Calculated properties

Ir adatom on freestanding 1H-MoS2 (monolayer, ε = 6% biaxial tension) with one S vacancy on each side, nearest to each other by rev-vdW-DF2 on r²SCAN+rVV10 geometries (remark: not checked against measurements; assumes that the spin changes freely) → barrier to pass through the sheet from where it lands 0.27 eV
one tin atom on a suspended hexagonal BN single layer with one boron monovacancy by r²SCAN+rVV10 (remark: not checked against measurements; the path didn't fully converge; leaving the opening costs more) → barrier to pass through the sheet from where it lands 3.82 eV
one V atom on suspended single-layer 1H-WS2 with two vertically aligned S vacancies, one per face by HSE06+rVV10 on r²SCAN+rVV10 geometries (remark: not checked against measurements) → barrier to pass through the sheet from where it lands 3.62 eV
one Ta atom on free-standing monolayer 1H-WS2 with a vacancy of one W and all its six S neighbours by rev-vdW-DF2 on r²SCAN+rVV10 geometries (remark: not checked against measurements; the empty opening is metastable; leaving the opening costs more) → barrier to pass through the sheet from where it lands 0.34 eV
one strontium atom on a suspended hexagonal BN single layer with one boron monovacancy by RPBE on r²SCAN+rVV10 geometries (remark: not checked against measurements; leaving the opening costs more) → barrier to pass through the sheet from where it lands 4.43 eV
one Rh atom on free-standing monolayer h-BN with an isolated B vacancy, rim-substituted by 3 O atoms by rev-vdW-DF2 on r²SCAN+rVV10 geometries (remark: not checked against measurements; a trap on the path costs more to leave) → barrier to pass through the sheet from where it lands 1.33 eV
single Pd atom on suspended single-layer 1T-PtSe2 with one V_Se in the top face by rev-vdW-DF2 on r²SCAN+rVV10 geometries (remark: not checked against measurements) → barrier to pass through the sheet from where it lands (from above) 3.00 eV, barrier to pass through the sheet from where it lands (from below) 1.37 eV
Nb adatom on a free-standing 1H-WS2 monolayer with a V_S2 column vacancy (top and bottom S of the same column missing) by RPBE on r²SCAN+rVV10 geometries (remark: not checked against measurements) → barrier to pass through the sheet from where it lands 4.46 eV
1H-MoTe2 monolayer, free-standing, with one top-side Te point vacancy and one Na atom by r²SCAN+rVV10 (remark: not checked against measurements) → barrier to pass through the sheet from where it lands (from above) 3.96 eV, barrier to pass through the sheet from where it lands (from below) 3.96 eV
one Pt atom on free-standing pristine monolayer h-BN by rev-vdW-DF2 on r²SCAN+rVV10 geometries (remark: not checked against measurements) → barrier to pass through the sheet from where it lands 5.51 eV
single Mn atom on unsupported 1H-phase MoSe2 monolayer with a pore left by removing one Mo and its full shell of six Se by r²SCAN+rVV10 (remark: not checked against measurements; the empty opening is metastable; a trap on the path costs more to leave; leaving the opening costs more) → barrier to pass through the sheet from where it lands 0.18 eV
Au adatom on a free-standing 1H-MoS2 monolayer with a V_S2 column vacancy (top and bottom S of the same column missing) by RPBE on r²SCAN+rVV10 geometries (remark: not checked against measurements) → barrier to pass through the sheet from where it lands 3.73 eV
one Ta atom on free-standing pristine monolayer InSe by r²SCAN+rVV10 (remark: not checked against measurements; the atom pulls one of the sheet's from its place) → barrier to pass through the sheet from where it lands 1.10 eV
lone aluminum atom on a free-standing one-layer 1T-HfS2 membrane with two S vacancies, one in each face and as near each other as possible by RPBE on r²SCAN+rVV10 geometries (remark: not checked against measurements) → barrier to pass through the sheet from where it lands 1.05 eV
single Cr atom on unsupported 1H-phase MoTe2 monolayer with one substitutional O at an upper-face Te site by HSE06+rVV10 on r²SCAN+rVV10 geometries (remark: not checked against measurements; a trap on the path costs more to leave; assumes that the spin changes freely) → barrier to pass through the sheet from where it lands (from above) 1.60 eV, barrier to pass through the sheet from where it lands (from below) 1.07 eV
single Mn atom on suspended single-layer 1T-SnS2 with one V_S in the top face by RPBE on r²SCAN+rVV10 geometries (remark: not checked against measurements; a trap on the path costs more to leave; from below, a trap on the path costs more to leave; assumes that the spin changes freely) → barrier to pass through the sheet from where it lands (from below) 0.59 eV
one Cu atom on free-standing graphene with a divacancy rebuilt as three pentagons and three heptagons by RPBE on r²SCAN+rVV10 geometries (remark: not checked against measurements) → barrier to pass through the sheet from where it lands 3.88 eV
Ag adatom on a free-standing 1H-MoS2 monolayer with a V_S2 column vacancy (top and bottom S of the same column missing) by RPBE on r²SCAN+rVV10 geometries (remark: not checked against measurements) → barrier to pass through the sheet from where it lands 4.63 eV
one Hf atom on free-standing pristine monolayer h-BN by RPBE on r²SCAN+rVV10 geometries (remark: not checked against measurements) → barrier to pass through the sheet from where it lands 3.30 eV
one Pt atom on free-standing monolayer 1H-MoS2 with three empty S columns about one ring by RPBE on r²SCAN+rVV10 geometries (remark: not checked against measurements; assumes that the spin changes freely; leaving the opening costs more) → barrier to pass through the sheet from where it lands 1.10 eV
single K adatom on substrate-free graphene with a Stone-Wales defect by HSE06+rVV10 on r²SCAN+rVV10 geometries (remark: not checked against measurements) → barrier to pass through the sheet from where it lands 12.35 eV
Ta/1H-WSe2 free-standing monolayer with two adjacent top-face Se monovacancies (one Ta atom) by HSE06+rVV10 on r²SCAN+rVV10 geometries (remark: not checked against measurements; from below, a trap on the path costs more to leave; assumes that the spin changes freely) → barrier to pass through the sheet from where it lands (from above) 5.00 eV, barrier to pass through the sheet from where it lands (from below) 0.13 eV
one Al atom on free-standing graphene with a divacancy by RPBE on r²SCAN+rVV10 geometries (remark: not checked against measurements; a trap on the path costs more to leave; leaving the opening costs more) → barrier to pass through the sheet from where it lands 0.50 eV
1H-WS2 monolayer, free-standing, with one top-side S point vacancy and one Sr atom by r²SCAN+rVV10 (remark: not checked against measurements; assumes that the spin changes freely) → barrier to pass through the sheet from where it lands (from above) 10.35 eV, barrier to pass through the sheet from where it lands (from below) 8.80 eV